Calculated properties

With r2SCAN molecular dynamics, we obtain for the recoil ejection of Hf from the surface of hydroxylated monoclinic HfO2(-111) (2.3 terminal and 2.3 bridging OH per nm²) with OH replaced by Br at 0.8 per nm² (kick along the outward normal to the Hf atom, which has 6 Hf-O and 1 Hf-Br bonds to the surface and lies 2.12 Å below the highest atom, 1.31 nm² cell at 0 K, one trajectory after a recoil of 22.12 eV, the departing fragment being the kicked atoms with any ligands that hung on them, less any that have broken away) a μ of the departing fragment within its integration spheres at 147.75 fs of 0.00 μ_B, a μ of the departing fragment within its integration spheres at 203.33 fs of 0.00 μ_B and a μ of the departing fragment within its integration spheres at 245.93 fs of 0.00 μ_B.

Calculations on the recoil ejection of In from the surface of reconstructed OH-terminated a-InGaZnO4 surface (kick along the outward normal to the In atom, which has 6 In-O bonds to the surface and lies 2.19 Å below the highest atom, 1.16 nm² cell at 0 K, one trajectory after a recoil of 10.3 eV, the departing fragment being the kicked atoms with any ligands that hung on them, less any that have broken away) with r2SCAN molecular dynamics (remark: may be off, as the trajectory didn't conserve energy well; a learned potential made the glass) yield a μ of the departing fragment within its integration spheres at 181.18 fs of 0.00 μ_B, a μ of the departing fragment within its integration spheres at 238.18 fs of 0.00 μ_B and a μ of the departing fragment within its integration spheres at 289.18 fs of 0.00 μ_B.

With r2SCAN molecular dynamics, we obtain for the recoil ejection of Si from the surface of NH2/NH-terminated a-Si3N4, reconstructed, then dosed with HF at 3.4 nm⁻² (kick along the outward normal to the Si atom and not to its ligands, which has 3 Si-N and 1 Si-F bonds to the surface or its ligands and lies 2.02 Å below the highest atom, 1.16 nm² cell at 0 K, one trajectory after a recoil of 19.0 eV, the departing fragment being the kicked atoms with any ligands that hung on them, less any that have broken away) (remark: a learned potential made the glass) a μ of the departing fragment within its integration spheres at 11.15 fs of 0.18 μ_B, a μ of the departing fragment within its integration spheres at 23.89 fs of 0.48 μ_B, a μ of the departing fragment within its integration spheres at 38 fs of 0.45 μ_B, a μ of the departing fragment within its integration spheres at 54.08 fs of 0.45 μ_B, a μ of the departing fragment within its integration spheres at 72.73 fs of 0.35 μ_B and a μ of the departing fragment within its integration spheres at 91.89 fs of 0.30 μ_B.

Calculations on the recoil ejection of F from the surface of Si0.5Ge0.5(100)-2×1:H (one per dimer atom) after H→F exchange at 6.5 per nm² (kick along the outward normal to the F atom, which has 1 F-Si bond to the surface and is outermost, 1.22 nm² cell at 0 K, one trajectory after a recoil of 4.745 eV, the departing fragment being the kicked atoms with any ligands that hung on them, less any that have broken away) with r2SCAN molecular dynamics (remark: may be off, as the trajectory didn't conserve energy well) yield a μ of the departing fragment within its integration spheres at 8.13 fs of 0.00 μ_B, a μ of the departing fragment within its integration spheres at 18.5 fs of 0.00 μ_B, a μ of the departing fragment within its integration spheres at 51.68 fs of 0.04 μ_B and a μ of the departing fragment within its integration spheres at 102.69 fs of 0.05 μ_B.